Simulation summary

Compound & Symmetry & System & Method & Remark & a_iso(¹⁷O) [MHz] & Electron–nuclear dipolar coupling constant T for ¹⁷O (A∥ = A_iso + 2T) [MHz] & ¹⁷O quadrupole coupling constant [MHz] & N↑ − N↓ in the atom's Voronoi cell [electrons] \\
\hline
baddeleyite-type hafnium oxide & - & C_O-La_Hf pair, charge -2, spin 1/2, on the O site with 4 Hf at a mean 2.20 Å, about C1 symmetry, nucleus: O with 2 Hf at 1.97 to 2.05 Å and 1 La at 2.27 Å, 4.43 Å from the atom with the most spin & PBEsol on HSE06 geometries & - & -10.2 & -2.82 & 1.44 & 0.018 \\
alpha-Al2O3 & R-3c & Si on Al's site next to Y on Al's site, charge 0, spin 1/2, about C3 symmetry, nucleus: O with 2 Al at 1.77 to 1.79 Å and 1 Y at 2.17 Å, 2.35 Å from the atom with the most spin, mean of 3 alike & DD-PBE0 on HSE06 geometries & this charge is never the stable one & -85.0 & -15.7 & -3.19 & 0.106 \\